Computed values

Task: estimate the r²SCAN on HSE06 geometries result for Fe in an interstitial position in Si (charge 0, spin 1, about Td symmetry, nucleus: Si with 4 Si at 2.36 Å, 6.09 Å from the atom with the most spin, mean of 24 alike) (remark: the isotropic part lacks core polarization).
Answer: A$_{iso}$(²⁹Si) 0.74 MHz and ²⁹Si dipolar hyperfine coupling T (A∥ = a$_{iso}$ + 2T) -0.21 MHz

Q: What does DD-PBE0 on HSE06 geometries give for F in an interstitial position next to O in an interstitial position in 4H-SiC (P6$_3$mc) (4H polytype, charge 0, spin 1/2, about Cs symmetry, nucleus: Si with 1 O at 1.76 Å and 4 C at 1.83 to 2.22 Å, 2.22 Å from the atom with the most spin) (remark: this charge is never the stable one; the isotropic part lacks core polarization)?
A: The A$_{iso}$(²⁹Si) is 19.5 MHz and the ²⁹Si dipolar hyperfine coupling T (A∥ = a$_{iso}$ + 2T) is -1.80 MHz.